antiperovskite Sc₃AlC [Pm-3m, #221] by LDA => density of states within about 0.4 eV of the Fermi level 0.484 states/eV per atom